Computed values

At the PBE level, orthorhombic BrNZn₂ (space group Pnma) ((100) in-plane biaxial strain of -2.4%) shows a lattice constant a of 6.399 Å, a lattice constant b of 6.023 Å, a lattice constant c of 7.587 Å, a density of 5.103 g/cm³, a mean distance to the nearest neighbour of 2.072 Å and a shortest distance from N to its first shell of neighbours of 1.875 Å.

At the PBE level, V2NbTa2C5 (space group Immm) shows a longest distance from V to its first shell of neighbours of 2.192 Å.